Simulation summary

YCo2AsN (space group #63) by r²SCAN + spin-orbit coupling → m_L(Co) with spins along the c direction 0.055 μB, m_L(N) with spins along the c direction 0.003 μB
K2Ce2MnSe6 (space group #12) by r²SCAN + spin-orbit coupling → m_L(Ce) with the spin axis along [1 0 0.04] -0.095 μB, m_L(Mn) with the spin axis along [1 0 0.04] 0.014 μB, orbital moment μ_L of Mn for b-axis magnetisation 0.015 μB
Ca2Co2P2N (space group #12) by r²SCAN + spin-orbit coupling → m_L(Co) with the spin axis along [0.54 0 1] 0.022 μB, m_L(Co) with the spin axis along [−0.95 0 1] 0.021 μB
NiPt2Zn (space group #65) by r²SCAN + spin-orbit coupling → m_L(Ni) with spins along the c direction 0.023 μB, m_L(Pt) with spins along the c direction 0.046 μB, orbital moment μ_L of Ni for b-axis magnetisation 0.052 μB
YFe3Si2 (space group P6/mmm) by r²SCAN + spin-orbit coupling → m_L(Fe) with spins along the c direction 0.053 μB, orbital moment per Fe atom (M ∥ a) 0.049 μB
BaNiRuP2 (space group #119) by r²SCAN + spin-orbit coupling → m_L(Ni) with spins along the c direction 0.008 μB, m_L(Ru) with spins along the c direction -0.018 μB
TaCo3In2 (space group #123) by r²SCAN + spin-orbit coupling → m_L(In) with spins along the c direction -0.002 μB, orbital moment per In atom (M ∥ a) -0.001 μB
Fe2NiPt (space group I-4m2) by r²SCAN + spin-orbit coupling → orbital moment per Ni atom (M ∥ a) 0.036 μB, orbital moment per Pt atom (M ∥ a) 0.113 μB
Ca2FeNi3P4 (space group #115) by r²SCAN + spin-orbit coupling → m_L(Fe) with spins along the c direction 0.029 μB, orbital moment per Fe atom (M ∥ a) 0.058 μB
Sr2MnRh2 (space group #71) by r²SCAN + spin-orbit coupling → m_L(Mn) with spins along the c direction 0.032 μB, m_L(Mn) with the spin axis along [−0.78 1 0] 0.020 μB
Mn6CoRu (space group Cmmm) by r²SCAN + spin-orbit coupling → orbital moment per Ru atom (M ∥ a) 0.005 μB, orbital moment μ_L of Ru for b-axis magnetisation 0.000 μB
Fe3GaC (space group #166) by r²SCAN + spin-orbit coupling → m_L(Ga) with spins along the c direction -0.003 μB, orbital moment per Ga atom (M ∥ a) 0.002 μB
CoRhGa2 (space group P4/mmm) by r²SCAN + spin-orbit coupling → orbital moment μ_L of Co for b-axis magnetisation 0.037 μB
MnNi14Pt (space group Amm2) by r²SCAN + spin-orbit coupling → m_L(Mn) with spins along the c direction 0.018 μB, m_L(Pt) with spins along the c direction 0.056 μB, orbital moment per Mn atom (M ∥ a) 0.018 μB, orbital moment per Pt atom (M ∥ a) 0.048 μB
Mn2Fe2NiIrGa2 (space group #115) by r²SCAN + spin-orbit coupling → orbital moment μ_L of Mn for b-axis magnetisation 0.031 μB, orbital moment per Mn atom (M ∥ a) 0.033 μB, orbital moment per Ir atom (M ∥ a) -0.012 μB
Sc2Co2Ni15 (space group R-3m) by r²SCAN + spin-orbit coupling → m_L(Sc) with spins along the c direction -0.007 μB, orbital moment per Sc atom (M ∥ a) -0.007 μB
Mn3Ni3As2P (space group #189) by r²SCAN + spin-orbit coupling → m_L(Mn) with spins along the c direction 0.009 μB, m_L(Ni) with spins along the c direction 0.017 μB, orbital moment per Mn atom (M ∥ a) 0.011 μB
Ca2Ag2IrO6 (space group #12) by r²SCAN + spin-orbit coupling → m_L(Ir) with the spin axis along [0.69 0 1] -0.025 μB, m_L(Ir) with the spin axis along [1 0 −0.53] -0.007 μB
iron trihydride (space group #221) by r²SCAN + spin-orbit coupling → orbital moment per Fe atom (M ∥ a) 0.053 μB, orbital moment μ_L of Fe for b-axis magnetisation 0.041 μB
Mn2PdZn9 (space group #12) by r²SCAN + spin-orbit coupling → orbital moment μ_L of Mn for b-axis magnetisation 0.011 μB, m_L(Mn) with the spin axis along [1 0 0.94] 0.008 μB
MoOF (space group #156) by r²SCAN + spin-orbit coupling → m_L(Mo) with spins along the c direction -0.073 μB, m_L(O) with spins along the c direction 0.005 μB, m_L(F) with spins along the c direction 0.002 μB, orbital moment per Mo atom (M ∥ a) -0.053 μB, orbital moment per O atom (M ∥ a) 0.005 μB, orbital moment per F atom (M ∥ a) 0.002 μB
MgMnAs (space group #129) by r²SCAN + spin-orbit coupling → m_L(Mn) with the spin axis along [0 0.89 1] 0.020 μB, orbital moment per Mn atom (M ∥ a) 0.019 μB
Mn2RuSi (space group F-43m) by r²SCAN + spin-orbit coupling → m_orb(Ru) for M ∥ [110] 0.007 μB
LaCoIr (space group #12) by r²SCAN + spin-orbit coupling → m_orb(La) for M ∥ [302] -0.005 μB, m_orb(Co) for M ∥ [302] 0.087 μB